First-principles data

At the r²SCAN+U level, V2O2(AsO4) (P212121) shows a theoretical E_g^dir of 0.91 eV. According to hybrid DFT (HSE06), monoclinic CaFeO₃ has a mean atomic volume of 10.6 Å³ per atom. According to DFT (r2SCAN), CuInO (P4/nmm) has a heat of formation of -0.78 eV/atom. According to DFT (r2SCAN), MnCo₂Ru₂B (P6₃/mmc) has a mean atomic volume of 11.3 Å³ per atom. At the r²SCAN+rVV10 level, CoAl₂S₄ (I4̄) shows a theoretical E_g^dir of 1.84 eV. According to DFT (r2SCAN), Hf5TaAs3 (Pnnm) has a magnetization M of 0.00 μ_B/atom. According to DFT (r2SCAN), Sc₂O₃ (P6₃cm) has a theoretical E_g^dir of 3.51 eV. When Sc2O3 (Ia-3) is measured, the band gap is 5.7 eV. According to r²SCAN+rVV10, Co₃P₄ (C2/m) has a heat of formation of -0.46 eV/atom. At the DFT (r2SCAN) level, Ba₂NiThO₆ (C2/m) shows a modulus of elasticity in shear of 42 GPa and a modulus of elasticity in tension of 113 GPa. At the r²SCAN+rVV10 level, ordered Hg₀.₂Cd₀.₈S (I4̄) shows a D_calc of 5.35 g/cm^3, a formation energy ΔE_cp relative to the most competing phases of 12 meV atom⁻¹ and a cohesive energy E_c of 2.81 eV/atom. As measured, Hg0.2Cd0.8S (phase not stated) has a density of 5.492 g/cm³ (orthorhombic, X-ray density from lattice parameters). At the DFT (r2SCAN) level, AlPO₄ (P4/m) shows a modulus of elasticity in shear of 88 GPa and a modulus of elasticity in tension of 225 GPa. When AlPO4 (berlinite, P3121) is measured, the shear modulus is 33 GPa (298 K, isotropic average, constant electric field). According to r²SCAN+rVV10, NbCuAu₃As₃ (C2/m) has a heat of formation of -0.14 eV/atom. According to PET-MAD, harmonic, on a structure that the potential relaxed and DFT didn't, HfSbPS₆ (P1̄) has a minimum optical mode frequency at Γ from a machine-learning force field (MLFF, imaginary modes negative) of 43 cm-1, a maximum phonon frequency at Γ from a machine-learned interatomic potential (no NAC) of 601 cm-1, a minimum phonon frequency over cell-doubling q-points with a machine-learned interatomic potential (negative values denote imaginary frequencies) of 16 cm-1, a largest imaginary phonon frequency from a machine-learning potential (given as negative, 0 if none) of 0 cm-1, a MLIP maximum phonon frequency of 621 cm-1 and a first moment of the normalised phonon DOS from a machine-learned potential of 221 cm-1. According to DFT (r2SCAN), CsAu (100) (Fm3̄m) has a surface formation energy of 0.10 J m-2. At the r²SCANh level, Zn₃Mn₅O₈ (I4̄3m) shows a theoretical E_g^dir of 1.34 eV, a D_calc of 4.96 g/cm^3 and a formation energy ΔE_cp relative to the most competing phases of 15 meV atom⁻¹. According to DFT (r2SCAN), InAlO (Pm) has a mean atomic volume of 16.1 Å³ per atom.